crystal  space group  system  theory  remark  result  lab value
TiVCN  P3m1, no. 156  -  GGA-PBEsol  -  ρ_calc 5.566 g/cc; average nearest-neighbor distance 2.091 angstrom; a 2.842 angstrom; lattice parameter c 5.324 angstrom; average nearest-neighbor distance at the 6-coordinate V site 2.078 angstrom  -
InSn2NbO6  P4/mmm  -  GGA-PBEsol  -  ρ_calc 6.625 g/cc; average nearest-neighbor distance 2.142 angstrom; a 4.068 angstrom; lattice parameter c 8.196 angstrom; average nearest-neighbor distance at the 12-coordinate Sn site 2.895 angstrom  -
GaSbSe3  Immm, no. 71  -  GGA-PBE  -  ρ_calc 5.806 g/cc; average nearest-neighbor distance 2.738 angstrom; a 3.935 angstrom; cell parameter along the b axis 5.715 angstrom; lattice parameter c 21.79 angstrom; average nearest-neighbor distance at the 6-coordinate Ga site 2.781 angstrom  -
ordered Cd0.5Hg0.5S  R3m, no. 160  -  rev-vdW-DF2  -  ρ_calc 6.491 g/cc; average nearest-neighbor distance 2.543 angstrom; a 3.987 angstrom; lattice parameter c 21.03 angstrom; average nearest-neighbor distance at the 3-coordinate Cd site 2.581 angstrom  -
ordered W0.75Mo0.25  Pm-3m, no. 221  -  GGA-PBE  -  ρ_calc 16.47 g/cc; average nearest-neighbor distance 2.847 angstrom; a 4.026 angstrom; average nearest-neighbor distance at the 12-coordinate Mo site 2.847 angstrom  -
ordered Sn0.625Ge0.375  Cm, no. 8  Cm order with 50% unlike pairs  r²SCAN  -  ρ_calc 5.543 g/cc; average nearest-neighbor distance 2.635 angstrom; a 16.30 angstrom; cell parameter along the b axis 4.403 angstrom; lattice parameter c 7.630 angstrom; β angle of the conventional unit cell 117.4 degrees  -
cesium hexafluorogermanate  Fm-3m, no. 225  -  r²SCAN  -  ρ_calc 4.144 g/cc; average nearest-neighbor distance 2.118 angstrom; a 8.984 angstrom; average nearest-neighbor distance at the 6-coordinate Ge site 1.807 angstrom  density = 4.1 g/cm³ (I1_1), a = 9.01 Å (K2PtCl6 type (J1_1))
WNbMo2  P2/m, no. 10  -  GGA-PBEsol  -  ρ_calc 12.24 g/cc; average nearest-neighbor distance 2.733 angstrom; a 2.752 angstrom; cell parameter along the b axis 4.460 angstrom; lattice parameter c 5.259 angstrom; β angle of the conventional unit cell 99.90 degrees  -
H3Cu2O3Cl  R-3m, no. 166  +1.6% biaxial strain in the (10-10) plane  r²SCAN  doubtful: the cell's symmetry or starting geometry may have kept it from a lower structure  ρ_calc 3.708 g/cc; distance from copper to the closest atom in its first coordination shell 1.956 angstrom; longest Cu–neighbour distance in the first coordination sphere 2.149 angstrom; ε⊥ (normal to the (10-10) plane) -1.943 %  unstrained H3Cu2O3Cl (paratacamite, R-3m): density = 3.75 g/cm³ (calculated from X-ray cell)
half-Heusler MgCuBi  -  +0.75% biaxial strain in the (110) plane  GGA-PBEsol  -  ρ_calc 7.684 g/cc; average nearest-neighbor distance 2.744 angstrom; distance from bismuth to the closest atom in its first coordination shell 2.744 angstrom; longest Bi–neighbour distance in the first coordination sphere 2.760 angstrom; ε⊥ (normal to the (110) plane) -0.601 %  -
AgLiTa2O6  R3, no. 146  -  GGA-PBE  -  ρ_calc 8.002 g/cc; average nearest-neighbor distance 2.009 angstrom; a 5.421 angstrom; lattice parameter c 14.01 angstrom; average nearest-neighbor distance at the 6-coordinate Ag site 2.558 angstrom  -
CsCl-type rubidium iodide  -  +1% biaxial strain in the (001) plane  GGA-PBEsol  -  ρ_calc 4.208 g/cc; average nearest-neighbor distance 3.790 angstrom; distance from rubidium to the closest atom in its first coordination shell 3.790 angstrom; longest Rb–neighbour distance in the first coordination sphere 3.790 angstrom; ε⊥ (normal to the (001) plane) -0.350 %  unstrained RbI (NaCl type, Fm-3m): density = 3.55 g/cm³